DFT results

monoclinic AgNiLa2 (No. 11), neutral missing silver atom (VAg), cell size N_atoms = 32 by r²SCAN+SOC => DOS near E_F (about ±0.4 eV) 0.859 states/eV per atom
tetragonal Ga3VNb4 (No. 140) by r2SCAN meta-GGA => atomic volume 16.2 Å3/atom
tetragonal AlPd2Pt (No. 140), substitutional silver impurity at the platinum site (AgPt), on 1 of 8 sublattice sites by HSE06 hybrid DFT => DOS near E_F (about ±0.4 eV) 0.388 states/eV per atom
trigonal Ga2In2AsSb3 (No. 156), (11-20) face, d_slab = 4.4 Å by DFT-LDA => ionization potential (IP) 5.31 eV
rhombohedral Y3LaO6 (No. 146), substitutional lutetium impurity at the lanthanum site (LuLa), on 1 of 4 sublattice sites by r2SCAN meta-GGA => ΔE_sub -0.21 eV
hexagonal Th7Te12 (No. 174), neutral missing tellurium atom (VTe) (site 1 of 4), Te-rich environment, 38 atoms per supercell by r2SCAN meta-GGA => formation energy 2.85 eV
tetragonal PtIrYSi2 (No. 129), neutral platinum-on-iridium antisite defect (PtIr), cell size N_atoms = 40 by TASK => DOS near E_F (about ±0.4 eV) 0.274 states/eV per atom
cubic ZnPdRhFe (No. 216), (110) face, d_slab = 6.3 Å by HSE06 hybrid DFT => calculated bandgap 0.00 eV
HfGa2-type Al2Ti, substitutional magnesium impurity at the titanium site (MgTi), 5% Mg doping by DFT (PBEsol) => DOS near E_F (about ±0.4 eV) 0.456 states/eV per atom
monoclinic SnZnAsSb (No. 9) by HSE06 hybrid DFT => calculated bandgap 0.44 eV
cubic IrMnZrGe (No. 216) by HSE06 hybrid DFT => calculated bandgap 1.51 eV
NbMo2Al12 (Cm) by WC => DOS near E_F (about ±0.4 eV) 0.423 states/eV per atom